1. Ni(CH<sub>3</sub>N(CH<sub>3</sub>)CH<sub>2</sub>CHN(CH<sub>3</sub>)CH<sub>3</sub>)Cl<sub>2</sub> on Al-terminated NiAl(100): rev-vdW-DF2 (remark: some starts fell apart, so it may be short-lived) closest Ni(ads)–Al(surf) contact 2.36 Å, shortest bond from adsorbate Ni to surface Ni 2.71 Å, closest N(ads)–Al(surf) contact 2.08 Å, closest C(ads)–Al(surf) contact 2.12 Å, closest Cl(ads)–Al(surf) contact 2.26 Å, maximum C–N bond distance in the adsorbate 1.54 Å